Simulation summary

r2SCAN meta-GGA run on alpha-quartz-type iron(III) phosphate [P3121] finished: total magnetic moment per atom = 0.00 μ_B/atom
r2SCAN+U run on Sr7V2O14P4 [P-3m1] finished: total magnetic moment per atom = 0.00 μ_B/atom